Simulation summary

With PBEsol on rescaled r2SCAN geometries, we obtain for a freestanding [110]-oriented nanowire, 1.28 nm in diameter, of hafnium mononitride [Fm3̄m] (periodic Hf₁₈N₁₈ cell of 36 atoms, competing spin-polarized solution, site moments reaching 0.24 μ_B and adding up to 0.16 μ_B per cell) a relative energy per 36-atom cell (above its spin state with moments of up to 0.2 μB that sum to 0.1 μB) of -0.003 eV.